DFT results

Crystal; Symmetry; Case; Functional; Remark; Density of electronic states g(E) within roughly 0.2 eV on either side of the Fermi level [states/eV per atom]
W2Nb(010) surface; Fmmm; slab thickness = 9.1 Å; DFT (LDA); -; 0.847
AgCo(11-20) surface; P-6m2; slab thickness = 9.5 Å; DFT-PBE; doubtful; 1.147